DFT results

Q: What does r²SCAN+rVV10 give for a Si atom (bonded to 4 I, and to O of the surface) of intact adsorbed SiI4 on Ru(0001)-p(2×2)-O (θ = 1/4, hcp sites) (surface coverage 0.99 nm⁻²) (remark: at best metastable, as a reacted form is lower)?
A: The smallest bond length d(Si–I) is 2.52 Å, the Si-I bond length (max) is 2.70 Å, the Si–O bond length to the surface is 1.68 Å and the vertical offset Δz from the highest non-H atom of the pre-adsorption surface is 1.8 Å.

Q: What does r²SCAN+rVV10 give for a Si atom (bonded to 4 I, and to 2 O of the surface) of intact adsorbed SiI4 on HfO2 (amorphous, 6.7 surface OH per nm²) (surface coverage 0.84 nm⁻²) (remark: one small patch, and a learned potential made the glass; at best metastable, as a reacted form is lower)?
A: The smallest bond length d(Si–I) is 2.59 Å, the Si-I bond length (max) is 2.79 Å, the Si–O bond length to the surface is 1.78 Å and the vertical offset Δz from the highest non-H atom of the pre-adsorption surface is 0.3 Å.